Simulation summary

Crystal	Symmetry	Method	Result
Ti2MoSi	#123	r2SCAN meta-GGA	zz component of the Ti electric-field-gradient tensor in its principal axis system -5.36 ×10²¹ V/m²; asymmetry parameter of the electric field gradient at Ti 0.18; magnitude of the Ti quadrupole coupling constant 32.0 MHz; highest NQR transition frequency for Ti 6.84 MHz; zz component of the Mo electric-field-gradient tensor in its principal axis system -4.89 ×10²¹ V/m²; asymmetry parameter of the electric field gradient at Mo 0.00
La4SbP2O	#63	r2SCAN+rVV10	La–O nearest-neighbor distance 2.36 angstrom; La–P nearest-neighbor distance 2.97 angstrom; La–Sb nearest-neighbor distance 3.33 angstrom
DyCuSi	#194	r2SCAN meta-GGA	incompressibility 103 GPa
PrMg3	Fm-3m	r2SCAN meta-GGA	interband imaginary permittivity ε″ at 3 eV 12; interband imaginary permittivity ε″ at 5 eV 4.7
Ba2MgGa	#160	r2SCAN+rVV10	barium 5p occupation number per atom 6.0; barium 5p band centre (filled states only, Fermi level at zero) -14.35 eV; gallium 4s occupation number per atom 1.7; gallium 4s band centre (filled states only, Fermi level at zero) -5.76 eV; gallium 4p occupation number per atom 3.7; gallium 4p band centre (filled states only, Fermi level at zero) -1.15 eV
Ba5Ga5Ge	#187	r2SCAN meta-GGA	volume per atom 30.2 Å³/atom
Sc2GaAl	#123	r2SCAN meta-GGA	calculated electronic band gap 0.00 eV
Fr2Pb2O3	#199	r2SCAN+rVV10	volume per atom 27.3 Å³/atom
Y2MgPtO6	R3	r2SCAN meta-GGA	Mg–O nearest-neighbor distance 2.02 angstrom; Pt–O nearest-neighbor distance 2.02 angstrom; Y–O nearest-neighbor distance 2.23 angstrom
Zr2SnC MAX phase	#194	r2SCAN meta-GGA	mean ε2 over 800–2500 nm (interband only, no Drude term) 22
Sc2VO5	#5	r2SCAN+U	electron effective mass along b 45 m0
BaCaI4	#10	r2SCAN+rVV10	energy above hull (E_hull) 70 meV/atom; cohesive energy 3.61 eV atom⁻¹; density ρ 4.16 g/cm³; formation energy with SOC -1.885 eV atom⁻¹